With r²SCAN, we obtain for cubic Lu<sub>4</sub>NiGa<sub>12</sub> (Im-3m) a mean Bader charge on lutetium atoms of 1.49 e, a mean Bader charge on nickel atoms of -0.50 e and a mean Bader charge on gallium atoms of -0.45 e.

Calculations on orthorhombic BaSr<sub>2</sub>Au (Cmcm) with r2SCAN+rVV10 yield a mean Bader charge on barium atoms of 0.74 e, a mean Bader charge on strontium atoms of 0.75 e and a mean Bader charge on gold atoms of -2.25 e.

With r2SCAN+U, we obtain for Rb3Cu2ZnF9 (C2) a mean Bader charge on rubidium atoms of 0.90 e, a mean Bader charge on copper atoms of 1.43 e, a mean Bader charge on zinc atoms of 1.52 e and a mean Bader charge on fluorine atoms of -0.79 e.

With r²SCAN, we obtain for Sc2Mg2Ir4B (I4/mmm) a mean Bader charge on scandium atoms of 1.67 e, a mean Bader charge on magnesium atoms of 1.60 e, a mean Bader charge on iridium atoms of -1.60 e and a mean Bader charge on boron atoms of -0.13 e.

Calculations on orthorhombic IrPd<sub>5</sub>Al<sub>6</sub> (Immm) with r²SCAN yield a mean Bader charge on iridium atoms of -3.08 e, a mean Bader charge on palladium atoms of -1.70 e and a mean Bader charge on aluminum atoms of 1.93 e.

With r²SCAN, we obtain for CuAsO4 (C2/c) a mean Bader charge on copper atoms of 1.39 e, a mean Bader charge on arsenic atoms of 2.81 e and a mean Bader charge on oxygen atoms of -1.05 e.

With r²SCAN, we obtain for tetragonal Nb<sub>2</sub>Ir<sub>2</sub>In (P4/mbm) a mean Bader charge on niobium atoms of 1.34 e, a mean Bader charge on iridium atoms of -1.40 e and a mean Bader charge on indium atoms of 0.12 e.

Calculations on cubic Ca<sub>3</sub>CdN (Pm-3m) with r²SCAN yield a mean Bader charge on calcium atoms of 1.34 e, a mean Bader charge on cadmium atoms of -1.94 e and a mean Bader charge on nitrogen atoms of -2.09 e.

Calculations on monoclinic Ni<sub>3</sub>(P<sub>2</sub>O<sub>7</sub>)<sub>2</sub> (P2<sub>1</sub>/c) with r2SCAN+U yield a mean Bader charge on nickel atoms of 1.52 e, a mean Bader charge on phosphorus atoms of 3.88 e and a mean Bader charge on oxygen atoms of -1.44 e.

Calculations on hexagonal Tl<sub>3</sub>OAt (P6<sub>3</sub>/mmc) with r2SCAN+rVV10 yield a mean Bader charge on thallium atoms of 0.57 e, a mean Bader charge on oxygen atoms of -1.18 e and a mean Bader charge on astatine atoms of -0.51 e.

Calculations on tetragonal La<sub>5</sub>PtSe<sub>4</sub> (I4/mmm) with r2SCAN+rVV10 yield a mean Bader charge on lanthanum atoms of 1.56 e, a mean Bader charge on platinum atoms of -1.82 e and a mean Bader charge on selenium atoms of -1.50 e.

With r²SCAN, we obtain for orthorhombic dicalcium germanide a mean Bader charge on calcium atoms of 1.31 e and a mean Bader charge on germanium atoms of -2.62 e.